tapiolite-(Mn) (MnTa2O6) | r2SCAN+U+rVV10 | theoretical E_gap: 2.2 eV